First-principles data

Calculations on an O atom (bonded to 2 In and 1 Zn at 1.94 to 2.10 Å) in amorphous ternary oxide containing indium and zinc in a mole ratio of 1 to 2 (defect-free, melt-quenched sample 2) with r²SCAN with semicore states (remark: such values missed their lab check; a learned potential made the glass) yield a quadrupole coupling C_Q of ¹⁷O of -3.78 MHz.

Calculations on the reaction Co(CH2CHCH2)(CO)3* → Co(CH2CHCH2)(CO)2* + CO* on Si-terminated CoSi2(111) with r²SCAN+rVV10//rev-vdW-DF2 (remark: the same calculation in rev-vdW-DF2 missed its lab check) yield an energy of the transition state relative to the gas-phase reactant of -0.52 eV.

Calculations on a substitutional C impurity at the O site in o-HfO2 (space group Pca2_1) (charge -1, spin 1/2, on the O site with 4 Hf at a mean 2.18 Å, about C1 symmetry, nucleus: O with 4 Hf at 2.14 to 2.25 Å, 2.52 Å from the atom with the most spin) with r²SCAN on HSE06 geometries (remark: the electron may be partly the host's own) yield a quadrupole coupling eQVzz/h of ¹⁷O of 1.07 MHz and a net spin on the atom (in its Voronoi cell) of 0.065 electrons.

Calculations on AlH(CH3) on Al/Ni-terminated NiAl(110) with 8.5 preadsorbed CO per nm² (surface cell area 0.94 nm²) with rev-vdW-DF2 (remark: the layer rearranges into a higher form than its reference, and a lower one may exist) yield a shortest bond from adsorbate H to surface Ni of 1.67 Å, a Al-C bond length within the adsorbate of 1.93 Å, a C-H bond length within the adsorbate of 1.10 Å and a Al-H bond length within the adsorbate of 1.74 Å.

Calculations on random substitution of nitrogen by carbon in cubic Hf1 N1 (space group Fm-3m) (6% of N sites, equivalent to 2.9 per 100 total lattice sites, no thermal vibrations, isotropic average) with r²SCAN + Kubo-Greenwood on PBEsol geometries (remark: not checked against measurements) yield a residual resistivity of 2.0 μΩ cm and a residual resistivity per defect concentration of 0.69 μΩ cm per % of sites.

Calculations on Sc on Mo's site in free-standing monolayer 2H-MoS2 with r²SCAN+rVV10 (remark: not checked against measurements) yield a formation energy when neutral (from hcp Sc and bcc Mo) of 0.33 eV.

Calculations on an H atom (neighbours Zn at 1.63 Å (which has 3 O), Ga at 1.91 Å (4 O), In at 2.33 Å (3 O); nearest O at 2.43 and 2.56 Å) at an O vacancy holding one H (charge -1; as H on metal; the missing O was bonded to 2 In, 1 Ga and 1 Zn; nearest metals Zn at 1.9 Å, Ga at 2.0 Å, In at 2.1 Å, In at 2.4 Å and Ga at 3.4 Å) in amorphous InGaZnO_x (In/Ga/Zn molar ratio 3/1/2) with HSE06 on r²SCAN geometries (remark: such values missed their lab check, which had only other elements; a learned potential made the glass; it may ionize in a larger cell; metals trap two of the electrons, and in HSE06 such forms are almost never as stable as charge +1) yield a quadrupole coupling C_Q of ²H of 0.052 MHz and a field-gradient asymmetry η of 0.72.

With RPBE ΔSCF on r²SCAN+rVV10 geometries, we obtain for a Cl atom (in Cl2MoO; bonded to Mo, and to Al of the surface) of the adsorbed product of the step MoO2Cl2 → MoOCl2* + O* on bare Al(111) (coverage 0.91 per nm²) (remark: not checked against measurements; the product may have lower forms) a core-level Cl 2p3/2 binding-energy shift (relative to Cl bonded to Mo in gaseous MoO2Cl2, after adding the adsorbate-free surface's work function) of -3.63 eV.

With DFT (r2SCAN), we obtain for an O atom (bonded to 2 Ga and 1 Zn; 3.88 Å from the defect) at interstitial H (charge +1; as a hydroxyl; nearest metals Ga at 2.3 Å, Zn at 2.4 Å, Zn at 2.7 Å, Zn at 2.7 Å and Ga at 3.2 Å) in amorphous InGaZnO_x (In/Ga/Zn molar ratio 1/3/2) (remark: not checked against measurements; a learned potential made the glass; without the cell's charged background, about 0.2 eV higher per unit of positive charge; with the core hole its sign may differ) an initial-state O 1s binding-energy shift (relative to its element's mean in the defect-free film) of 0.10 eV and an initial-state O 1s binding-energy shift (relative to the same atom without the defect) of 0.36 eV.

With r²SCAN+rVV10, we obtain for the reaction SiMe3(NMe2) → C5H14NSi* + H* (by C-H scission; SiMe3(NMe2) = (dimethylamino)trimethylsilane) on bare Pt(111) (1.07 nm² cell) (remark: this method missed its lab check on barriers; its electronic state is in doubt) an activation barrier (from the adsorbed state) of 0.53 eV and a transition-state energy (relative to the separated reactants) of -1.02 eV.

Calculations on Mg substituting for Si at the interstitial-type Frank partial in cubic Si (space group Fd-3m) (Burgers vector 1/3⟨111⟩, line along ⟨110⟩, fault plane (111), core structure: 5/7 ring, with every atom fourfold, one defect per 15.4 Å of line) with dielectric-dependent r²SCAN hybrid on r²SCAN geometries (remark: the same calculation in r2SCAN missed its lab check) yield a binding energy to the dislocation (positive if they attract, Fermi level at mid-gap, charge 0 at the core and -1 in the bulk) of 2.63 eV.

With DFT (r2SCAN), we obtain for a pair made of a substitutional Al impurity at the Si site and H in an interstitial position in 4H-SiC (space group P6_3mc) (lowest formation energy configuration for each q) (remark: not checked against measurements) a lowest principal value of the elastic dipole (positive if it expands the crystal) (charge 0) of 6.1 eV, a middle principal value of the elastic dipole (positive if it expands the crystal) (charge 0) of 9.6 eV and a highest principal value of the elastic dipole (positive if it expands the crystal) (charge 0) of 12.4 eV.

Calculations on thermal ALD of iridium on Ir(111) by successive exposures to Ir(N,N'-dimethylacetamidinate)(CO)2, O2 and CH3OH (doses: 10 Pa for 2 s then 100 Pa for 10 s then 100 Pa for 10 s, with 5 s purges, Me-amd: N,N'-dimethylacetamidinate) with a mean-field microkinetic model on r²SCAN+rVV10//rev-vdW-DF2 (worse than guessing on published processes) (remark: this model missed its lab check; the model has no sink for the precursor's carbon, so any that stays limits growth; no growth of Ir, with solid C favoured; that may be false, as this functional puts deposition too far uphill; not yet steady) yield a net Ir growth per cycle (100 °C) of 0.040 atoms/nm².

With rev-vdW-DF2, we obtain for the reaction Ti(N(CH3)2)2Cl* + Al(CH3)3Cl* → Ti(N(CH3)2)2(CH3)Cl* + Al(CH3)2Cl* on Al-terminated γ-TiAl(110) (remark: this method missed its lab check; a lower minimum lies just before the saddle; only an estimate, as no saddle converged) an activation barrier from the separately adsorbed reactants of 1.46 eV.

Calculations on an O atom (bonded to 3 In and 1 Zn; 2.66 Å from the defect) at an O vacancy (charge +2; the missing O was bonded to 2 In and 2 Zn; nearest metals In at 2.4 Å, Zn at 2.5 Å, Zn at 2.5 Å, In at 2.7 Å and Zn at 3.0 Å) in amorphous InGaZnO_x (In/Ga/Zn molar ratio 5/1/3) with DFT (r2SCAN) (remark: not checked against measurements; a learned potential made the glass; without the cell's charged background, about 0.2 eV higher per unit of positive charge; with the core hole its sign may differ) yield an initial-state O 1s binding-energy shift (relative to its element's mean in the defect-free film) of 0.05 eV and an initial-state O 1s binding-energy shift (relative to the same atom without the defect) of 0.42 eV.

With hybrid DFT (HSE06), we obtain for regular network O atom close to the interface of amorphous HfO2 on amorphous In3GaZn2O8 (1.7 Å into the amorphous In3GaZn2O8 from interface 1, total charge +1, reaction: O-H → H on another O, sought towards the channel's middle) (remark: one path at one site in one model; not checked against measurements) a forward barrier of 0.78 eV.

With r²SCAN+rVV10//rev-vdW-DF2, we obtain for the surface reaction NH2NH_ads → NH2_ads + NH_ads at the N/Ti-terminated (100) surface of TiN (remark: not checked against measurements) a reaction energy (each species adsorbed separately) of -0.89 eV.

With DFT (PBEsol), we obtain for monoclinic (P21/c) ZrO2 with Si on 12.5% of the cation sites (stress-free, one quasi-random Zr28Si4O64 cell) (remark: not checked against measurements; a more distorted form of the stress-free monoclinic phase is lower) a mean optical permittivity of 5.13.

With DLPNO-CCSD(T)/CBS//B3LYP-D4 plus ωB97M-V/SMD solvation with no outer waters, we obtain for the aqueous equilibrium [VO(OH)3] + H2O2 + H2O ⇌ [VO(O2)(OH)(H2O)3] (ligand, in any protonation state: peroxide) (remark: not checked against measurements, and ωB97M-V/SMD's mean absolute error on binding constants is 8.1 log units; a large T1 diagnostic) a log10 of the equilibrium constant at 25 °C of 1.0.

With detailed balance with unit sticking on r²SCAN+rVV10//rev-vdW-DF2, we obtain for CH3CHCH2(ads) on Al-terminated CuAl2(001), θ phase (remark: the same calculation in rev-vdW-DF2 missed its lab check on binding energies) a log10 of the desorption rate constant in s⁻¹ (200 °C) of 4.0, a log10 of the desorption rate constant in s⁻¹ (300 °C) of 6.3 and a log10 of the desorption rate constant in s⁻¹ (400 °C) of 7.9.

With DFT (r2SCAN), we obtain for interstitial Ge in MgO (space group Fm-3m) (in the lowest form on its migration path) (remark: not checked against measurements) a lowest principal value of the elastic dipole (positive if it expands the crystal) (charge 0) of 33.4 eV, a middle principal value of the elastic dipole (positive if it expands the crystal) (charge 0) of 33.4 eV and a highest principal value of the elastic dipole (positive if it expands the crystal) (charge 0) of 48.7 eV.

With ωB97M-V/SMD//B3LYP-D4, we obtain for the reaction of the F⁻ anion with Ge(OH)2F–OGe(OH)3 (model compound for GeO2) that cleaves the Ge–O linkage in water (microsolvated by 3 extra waters, 1 mol/L etchant, associative route) (remark: this method missed its lab check; the change with temperature is unreliable) a Gibbs energy barrier at 80 °C (largest rise from the reactants or any minimum reached first) of 51.7 kJ/mol and a log10 of the Eyring rate per bond in s⁻¹ (80 °C, 1 mol/L of etchant) of 5.2.

With hybrid DFT (HSE06), we obtain for Cl on O's site in bixbyite In2O3 (space group Ia-3) (charge +1) a distance from Cl to In (the nearest In) of 2.40 Å, a stretching force constant between Cl and In (the nearest In) of 7.8 eV/Å², a distance from Cl to In (the 2nd nearest In) of 2.48 Å, a stretching force constant between Cl and In (the 2nd nearest In) of 5.3 eV/Å², a distance from Cl to In (the 3rd nearest In) of 2.51 Å and a stretching force constant between Cl and In (the 3rd nearest In) of 4.6 eV/Å².

With DFT (PBEsol), we obtain for t-phase HfO2 (P42/nmc) doped with 3.12% Al (cation-site basis) and 1.56% F (anion-site basis) (σ = 0, single SQS configuration, Hf31AlO63F) (remark: the same calculation in r2SCAN+rVV10 missed its lab check; the tetragonal cell is distorted, and is tetragonal only on average; functionals disagree widely; the atoms moved further after the cell was relaxed, which leaves some stress) a mean static permittivity (at fixed strain) of 28.6, a lowest principal static permittivity (at fixed strain) of 18.7, a middle principal static permittivity (at fixed strain) of 33.4 and a highest principal static permittivity (at fixed strain) of 33.7.